Computed values

With r²SCAN+rVV10, we obtain for the etch step (*P)2(*PH)GaF → the surface without it + GaF(g) (GaF leaving; once the site has reacted with 1 HF) on GaP(110) at zero adsorbate coverage (1.25 nm² surface cell) (remark: a structure isn't fully relaxed; it's only for a move to another site; its electronic state is in doubt; the saddle may be that of another motion) a Ga-P distance at the transition state (a bond that the reaction breaks, shortest of 3) of 2.93 Å, a Ga-P distance at the transition state (a bond that the reaction breaks, longest of 3) of 5.17 Å and a lower bound on the transition state's imaginary frequency of 183 cm-1.